Calculated properties

Task: estimate the r2SCAN+rVV10 + spin-orbit coupling result for substitutional C at the B site with an adjacent H adatom in a freestanding h-BN monolayer (remark: the same atoms are lower as another defect; such values missed their lab check).
Answer: (2+/0) CTL above the VBM -0.99 eV and position of the +2/0 defect transition level relative to E$_{vac}$ -7.03 eV

Q: What does ωB97M-V//ωB97X-D3(BJ) give for the dissociation of gaseous Sn(OH) into Sn and OH (remark: not checked against measurements; an atom's spin-orbit lowering may be too small)?
A: The bond dissociation energy D_0 is 3.71 eV.